DFT results

Task: estimate the ωB97M-V//r²SCAN+rVV10 result for the reaction Hf(CH3COO)2* + 2 F* → Hf vacancy + HfF2(CH3COO)2(g) at a top Hf atom (originally bonded to 6 F) on (100)-oriented HfF4 surface (1.52 nm² supercell) (remark: not checked against measurements).
Answer: desorption energy (E_des) of the etch product 5.15 eV

Task: estimate the ωB97M-V//r²SCAN+rVV10 result for the reaction Zn(CO)* + 2 F* → Zn vacancy + ZnF2(CO)(g) at a top Zn atom (originally bonded to 4 F and 1 O) on fluorinated hexagonal wurtzite (P6_3mc) ZnO(10-10) with 11.9 F/nm² (1.34 nm² supercell) (remark: not checked against measurements; the surface is metastable, as it has a lower form).
Answer: desorption energy (E_des) of the etch product 2.71 eV

Task: estimate the rev-vdW-DF2//r²SCAN+rVV10 result for the reaction Cu(TMEDA)* + I* → Cu vacancy + CuI(TMEDA)(g) (TMEDA = tetramethylethylenediamine) at a top Cu atom (originally bonded to 3 I) on (110)-oriented CuI surface (1.52 nm² supercell) (remark: not checked against measurements; includes a rearrangement of the surface; the vacancy's form may be peculiar to r2SCAN+rVV10).
Answer: desorption energy (E_des) of the etch product 2.32 eV

Q: What does RPBE//r²SCAN+rVV10 give for the reaction Co(py)* + 2 Cl* → Co vacancy + CoCl2(py)(g) (py = pyridine) at a top Co atom (originally bonded to 5 Cl) on CoCl2(10-14) (1.49 nm² cell) (remark: not checked against measurements)?
A: The desorption energy (E_des) of the etch product is 0.41 eV.

Task: estimate the HSE06-D3(BJ)//r²SCAN+rVV10 result for the reaction Ga(hfac)3* → Ga(hfac)3(g) at the added Ga atom (originally bonded to 6 F) on GaF3(01-12) with one added GaF3 unit (2.01 nm² cell) (remark: not checked against measurements; a state may be metastable).
Answer: desorption energy (E_des) of the etch product 1.65 eV

Q: What does ωB97M-V//r²SCAN+rVV10 give for the reaction La(HCOO)* + 2 F* → La vacancy + LaF2(HCOO)(g) at a top La atom (originally bonded to 9 F) on LaF3(0001) (1.33 nm² cell) (remark: not checked against measurements)?
A: The desorption energy (E_des) of the etch product is 6.33 eV.

Task: estimate the RPBE//r²SCAN+rVV10 result for the reaction Ni(CH3)* + Cl* → NiCl(CH3)(g) at the added Ni atom (originally bonded to 4 Cl) on (10-14) surface of NiCl2 with one extra NiCl2 unit (1.44 nm² supercell) (remark: not checked against measurements; another spin state is close in energy).
Answer: desorption energy (E_des) of the etch product 0.96 eV

Task: estimate the r²SCAN+rVV10 result for the reaction Al(HCOO)2* + F* → Al vacancy + AlF(HCOO)2(g) at a top Al atom (originally bonded to 3 O and 3 F) on fluorinated α-Al2O3(0001), with 15.3 F per nm² (1.37 nm² cell) (remark: not checked against measurements).
Answer: desorption energy (E_des) of the etch product 3.31 eV

Task: estimate the HSE06-D3(BJ)//r²SCAN+rVV10 result for the reaction Al(acac)3* → Al vacancy + Al(acac)3(g) at a top Al atom (originally bonded to 5 F) on amorphous AlF3 (1.39 nm² cell) (remark: not checked against measurements; a state may be metastable; crowded by its periodic images; one site of one small amorphous model).
Answer: desorption energy (E_des) of the etch product 3.25 eV

Task: estimate the RPBE//r²SCAN+rVV10 result for the reaction Ga(CH3COO)3* → Ga vacancy + Ga(CH3COO)3(g) at a top Ga atom (originally bonded to 3 F and 2 O) on fluorinated β-Ga2O3(010), with 11.6 F per nm² (1.37 nm² cell) (remark: not checked against measurements; a state may be metastable; the surface is metastable, as it has a lower form).
Answer: desorption energy (E_des) of the etch product 1.55 eV

Task: estimate the HSE06-D3(BJ)//r²SCAN+rVV10 result for the reaction Zn(CH3)* + Cl* → Zn vacancy + ZnCl(CH3)(g) at a top Zn atom (originally bonded to 4 Cl) on (100) crystal face of the δ form of ZnCl2 (1.82 nm² supercell) (remark: not checked against measurements; a state may be metastable).
Answer: desorption energy (E_des) of the etch product 1.77 eV

Q: What does HSE06-D3(BJ)//r²SCAN+rVV10 give for the reaction HfH* + 3 F* → Hf vacancy + HfHF3(g) at a top Hf atom (originally bonded to 5 F and 1 O) on amorphous HfO2 with 6.7 F/nm² (1.19 nm² supercell) (remark: not checked against measurements; one patch of a glass that a learned potential made; the surface is metastable, as it has a lower form)?
A: The desorption energy (E_des) of the etch product is 4.05 eV.

Task: estimate the r²SCAN+rVV10 result for the reaction HfBr2* + 2 F* → Hf vacancy + HfF2Br2(g) at a top Hf atom (originally bonded to 6 F) on (100)-oriented HfF4 surface (1.52 nm² supercell) (remark: not checked against measurements; a state may be metastable).
Answer: desorption energy (E_des) of the etch product 3.37 eV

Task: estimate the r²SCAN+rVV10 result for the reaction Pd(NH3)2* + 2 Cl* → Pd vacancy + PdCl2(NH3)2(g) at a top Pd atom (originally bonded to 4 Cl) on α-PdCl2(110) slab (1.55 nm² supercell) (remark: not checked against measurements).
Answer: desorption energy (E_des) of the etch product 3.25 eV

Task: estimate the HSE06-D3(BJ)//r²SCAN+rVV10 result for the reaction Mn(CH3)2* → Mn vacancy + Mn(CH3)2(g) at a top Mn atom (originally bonded to 5 Cl) on MnCl2(10-14) (1.58 nm² cell) (remark: not checked against measurements; a state may be metastable).
Answer: desorption energy (E_des) of the etch product 1.96 eV

Task: estimate the r²SCAN+rVV10 result for the reaction Cd(CH3)2* → Cd vacancy + Cd(CH3)2(g) at a top Cd atom (originally bonded to 7 F) on (111)-oriented CdF2 surface (1.50 nm² supercell) (remark: not checked against measurements; a state may be metastable).
Answer: desorption energy (E_des) of the etch product 1.16 eV

Q: What does RPBE//r²SCAN+rVV10 give for the reaction Hf(C2H5)2* + 2 F* → Hf vacancy + HfF2(C2H5)2(g) at a top Hf atom (originally bonded to already come out onto the surface, 6.3 Å from its site, and has 6 F) on fluorinated monoclinic HfO2(-111) surface at a F coverage of 18.3 nm⁻² (rebuilt surface structure, A_cell = 1.31 nm²) (remark: not checked against measurements; the surface has many rebuilt forms, and lower ones may exist; the surface is metastable, as it has a lower form)?
A: The desorption energy (E_des) of the etch product is 0.64 eV.

Q: What does rev-vdW-DF2//r²SCAN+rVV10 give for the reaction Mo(HCOO)2* → Mo(HCOO)2(g) at the added Mo atom (originally bonded to 4 Mo) on Mo(110) with an adatom (1.75 nm² cell) (remark: not checked against measurements; a state may be metastable)?
A: The desorption energy (E_des) of the etch product is 6.42 eV.

Q: What does r²SCAN+rVV10 give for the reaction In(Me2amd)2* + F* → In vacancy + InF(Me2amd)2(g) (Me2amd = N,N'-dimethylacetamidinate) at a top In atom (originally bonded to 6 F) on (01-12)-oriented InF3 surface (1.17 nm² supercell) (remark: not checked against measurements; a state may be metastable)?
A: The desorption energy (E_des) of the etch product is 4.05 eV.

Task: estimate the rev-vdW-DF2//r²SCAN+rVV10 result for the reaction Sc(acac)2* + F* → Sc vacancy + ScF(acac)2(g) at a top Sc atom (originally bonded to 6 F) on six-coordinated surface site of ScF3(100) (1.62 nm² supercell) (remark: not checked against measurements; a state may be metastable; crowded by its periodic images; includes a rearrangement of the surface; the vacancy's form may be peculiar to r2SCAN+rVV10).
Answer: desorption energy (E_des) of the etch product 3.84 eV

Q: What does ωB97M-V//r²SCAN+rVV10 give for the reaction Mg(NMe2)* + Cl* → Mg vacancy + MgCl(NMe2)(g) at a top Mg atom (originally bonded to 5 Cl) on (10-14)-oriented MgCl2 surface (1.56 nm² supercell) (remark: not checked against measurements)?
A: The desorption energy (E_des) of the etch product is 3.92 eV.

Q: What does HSE06-D3(BJ)//r²SCAN+rVV10 give for the reaction La(hfac)* + 2 Cl* → La vacancy + LaCl2(hfac)(g) at a top La atom (originally bonded to 8 Cl) on (10-10)-oriented LaCl3 surface (1.96 nm² supercell) (remark: not checked against measurements)?
A: The desorption energy (E_des) of the etch product is 4.67 eV.

Task: estimate the RPBE//r²SCAN+rVV10 result for the reaction InI2* + F* → In vacancy + InFI2(g) at a top In atom (originally bonded to 3 O and 3 F) on fluorinated (111)-oriented slab of bixbyite In2O3 with 3.4 × 10¹⁴ fluorine atoms per cm² (1.78 nm² supercell) (remark: not checked against measurements; a state may be metastable).
Answer: desorption energy (E_des) of the etch product 2.41 eV

Task: estimate the RPBE//r²SCAN+rVV10 result for the reaction SnH2* + 2 F* → Sn vacancy + SnH2F2(g) at a top Sn atom (originally bonded to 5 O and 1 F) on fluorinated rutile SnO2(110) surface with F coverage of 9.3 nm⁻² (1.29 nm² supercell) (remark: not checked against measurements; a state may be metastable; sensitive to the slab's thickness).
Answer: desorption energy (E_des) of the etch product 0.83 eV